Simulation summary

ZB AlN containing 4.17% boron and 4.17% yttrium (cation basis), fully relaxed Al44B2Y2N48 supercell, one special quasi-random structure | r²SCAN (remark: not checked against measurements) | energy relative to the wurtzite phase: 55.3 meV per formula unit
sphalerite-structure ZnS:Mg (25 at.% of cations), fully relaxed Zn36Mg12S48 supercell, one special quasi-random structure | HSE06 on r2SCAN+rVV10 geometries (remark: not checked against measurements) | energy relative to the wurtzite phase: 2.3 meV per formula unit
sphalerite-structure Zn0.67Mg0.33O:Sr (16.7 at.% of cations), fully relaxed Zn24Mg16Sr8O48 supercell, one special quasi-random structure | r2SCAN+rVV10 (remark: not checked against measurements) | energy relative to the wurtzite phase: 32.1 meV per formula unit
rock salt AlN with Ga on 4.17% of the cation sites and Lu on 4.17% of the cation sites, stress-free, one quasi-random Al44Ga2Lu2N48 cell | r2SCAN+rVV10 (remark: this method missed its lab check) | energy relative to the wurtzite phase: 338.9 meV per formula unit
sphalerite-type Zn0.67Mg0.33O with Ga occupying 4.17% of the cation sublattice and compensating vacancies occupying 2.08% of it, fully relaxed Zn29Mg16Ga2O48 supercell, one special quasi-random structure | LDA (remark: not checked against measurements) | energy relative to the wurtzite phase: 30.9 meV per formula unit
Al0.75Sc0.25N:Ca,Hf (4.17 and 4.17 cat%, respectively), layered hexagonal structure with the layers fixed flat, fully relaxed Al32Sc12Hf2Ca2N48 supercell, one special quasi-random structure | HSE06 on r2SCAN+rVV10 geometries (remark: not checked against measurements) | energy relative to the wurtzite phase: 94.2 meV per formula unit
ZnO:Al with compensating cation vacancies, layered hexagonal with the layers fixed flat, cation-site fractions 8.33% Al and 4.17% vacant, fully relaxed Zn42Al4O48 supercell, one special quasi-random structure | r2SCAN+rVV10 (remark: not checked against measurements) | energy relative to the wurtzite phase: 82.2 meV per formula unit
rock salt GaN with Li on 2.08% of the cation sites and Ti on 4.17% of the cation sites, stress-free, one quasi-random Ga45Ti2LiN48 cell | HSE06 on r2SCAN+rVV10 geometries (remark: the same calculation in r2SCAN+rVV10 missed its lab check) | energy relative to the wurtzite phase: 846.5 meV per formula unit
layered hexagonal (held flat) Al0.75Sc0.25N with C on 2.08% of the anion sites and O on 2.08% of the anion sites, fully relaxed Al36Sc12CN46O supercell, one special quasi-random structure | r²SCAN (remark: not checked against measurements) | energy relative to the wurtzite phase: 122.8 meV per formula unit
AlN:Mg,Ge (12.5 and 12.5 cat%, respectively), layered hexagonal structure with the layers fixed flat, fully relaxed Al36Mg6Ge6N48 supercell, one special quasi-random structure | PBEsol (remark: not checked against measurements) | energy relative to the wurtzite phase: 200.7 meV per formula unit
layered hexagonal (held flat) AlN with Ca on 25% of the cation sites and Sn on 25% of the cation sites, stress-free, one quasi-random Al24Ca12Sn12N48 cell | r2SCAN+rVV10 (remark: not checked against measurements) | energy relative to the wurtzite phase: 204.5 meV per formula unit
Al0.75Sc0.25N:Zn,Zr (8.33 and 8.33 cat%, respectively), layered hexagonal structure with the layers fixed flat, fully relaxed Al28Sc12Zr4Zn4N48 supercell, one special quasi-random structure | PBEsol (remark: not checked against measurements) | energy relative to the wurtzite phase: 47.0 meV per formula unit